Simulation summary

Crystal  Symmetry  Case  Method  Remark  Magnetization M [μB per atom]
cubic HgNdMgNa  F4̄3m  uniaxial ε_[001] = +2%, ε_⊥ = 0  r²SCAN  not the ground state  1.14
Gd5Sb2O10Br  C2/m  -  PBE+U  -  0.39